[VASP (PBEsol)] diamond (C) containing 10^19.4 B atoms/cm³, synthesized in 10^−1 bar of hydrogen at 1700 °C and subsequently heat-treated at 600 °C (remark: hydrogen from H2 or its compound with the anion, whichever gives it the lower chemical potential): log10 of the p-type carrier density in 1/cm³ = 18.27, log₁₀ solid solubility (cm⁻³) = 20.32, dopant chemical potential relative to saturation = -0.800 eV
[HSE (33% exact exchange) defect energies in mass action] SnSe (dopant: Na, doping density: 10^19.65/cm³, growth: 700 °C at anion share 1): log10 of the p-type carrier density in 1/cm³ = 19.95, log₁₀ of the charge carried by compensating defects in e per cm³ = 16.67, dopant chemical potential relative to saturation = -0.127 eV
[VASP (PBEsol with hybrid band edges)] WS₂:Nb (5% MoS₂, [Nb] = 10^20.6 cm⁻³, growth temperature 900 °C, anion share 1): log10 of the p-type carrier density in 1/cm³ = 20.60, dopant chemical potential relative to saturation = 0.231 eV
[our DFT code (r2SCAN)] MoS₂ (dopant: Nb, doping density: 10^19.78/cm³, growth: 400 °C at anion share 0.3): log10 of the p-type carrier density in 1/cm³ = 19.78, dopant chemical potential relative to saturation = 0.0696 eV
[VASP (PBEsol)] BP (dopant: Be, doping density: 10^19/cm³, growth: 1100 °C at anion share 0.5): log10 of the p-type carrier density in 1/cm³ = 18.87, log₁₀ solid solubility (cm⁻³) = 19.55, dopant chemical potential relative to saturation = -0.233 eV
[VASP (PBEsol with hybrid band edges)] 4H-SiC crystal grown at 2200 °C (anion share 1) with Al incorporated at 10^20.2 cm⁻³: log10 of the p-type carrier density in 1/cm³ = 17.84, acceptor ionization energy = 0.354 eV, dopant chemical potential relative to saturation = -0.126 eV
[VASP (PBEsol with hybrid band edges)] zinc-doped GaAs with a dopant concentration of 10^18.5 cm⁻³, annealed at 450 °C after growth at 600 °C, an anion share of 0.5 and a hydrogen partial pressure of 10^−1 bar: log10 of the p-type carrier density in 1/cm³ = 18.50, log₁₀ of the charge carried by compensating defects in e per cm³ = 13.62, dopant chemical potential relative to saturation = -0.334 eV
[VASP (PBEsol)] CuInS₂:As (N_As = 10^15 cm⁻³, T_growth = 350 °C, anion share = 1, Cu share = 1): log10 of the p-type carrier density in 1/cm³ = 19.92, log₁₀ of the charge carried by compensating defects in e per cm³ = 13.66, dopant chemical potential relative to saturation = -0.0873 eV
[VASP (PBEsol)] SnS (dopant: Na, doping density: 10^18.63/cm³, growth: 300 °C at anion share 1): log10 of the p-type carrier density in 1/cm³ = 19.02, dopant chemical potential relative to saturation = -0.330 eV
[VASP (PBEsol with hybrid band edges)] MoTe2, doped with 10^19.7 cm⁻³ Nb, grown at 800 °C with anion share 1: log10 of the p-type carrier density in 1/cm³ = 19.10, acceptor ionization energy = 0.110 eV, dopant chemical potential relative to saturation = -0.317 eV
[our DFT code (r2SCAN)] CuGaO₂:Mg (N_Mg = 10^16.6 cm⁻³, T_growth = 1100 °C, anion share = 1, Cu share = 1): log10 of the p-type carrier density in 1/cm³ = 20.16, acceptor ionization energy = 0.452 eV, log₁₀ of the charge carried by compensating defects in e per cm³ = 16.17
[VASP (PBEsol)] 10^20 cm⁻³ Ga-doped Si–30 at.% Ge grown at a temperature of 900 °C: log10 of the p-type carrier density in 1/cm³ = 20.00, acceptor ionization energy = 0.0277 eV, log₁₀ solid solubility (cm⁻³) = 20.42, dopant chemical potential relative to saturation = -0.164 eV
[VASP (PBEsol with hybrid band edges)] WS2, doped with 10^20.6 cm⁻³ Nb, grown at 1100 °C with anion share 0.8: log10 of the p-type carrier density in 1/cm³ = 20.60, log₁₀ solid solubility (cm⁻³) = 20.50, dopant chemical potential relative to saturation = 0.0667 eV
[HSE (25% exact exchange in Si, 33% in Ge) defect energies with mass action] Si, doped with 10^19.9 cm⁻³ B and 10^16 cm⁻³ P, grown at 1200 °C with 10^−4 bar of hydrogen, annealed at 600 °C: log10 of the p-type carrier density in 1/cm³ = 19.90, dopant chemical potential relative to saturation = 0.118 eV
[VASP (PBEsol with hybrid band edges)] CuBr with 35% CuI, doped with 10^17.5 cm⁻³ Li, grown at 220 °C with anion share 1: log10 of the p-type carrier density in 1/cm³ = 17.85, acceptor ionization energy = 0.207 eV, log₁₀ of the charge carried by compensating defects in e per cm³ = 17.97, dopant chemical potential relative to saturation = -0.412 eV
[VASP (PBEsol with hybrid band edges)] silicon (dopant: gallium, concentration: 10^19.55 atoms/cm³, growth temperature: 400 °C): log10 of the p-type carrier density in 1/cm³ = 19.55, acceptor ionization energy = 0.0431 eV, dopant chemical potential relative to saturation = 0.569 eV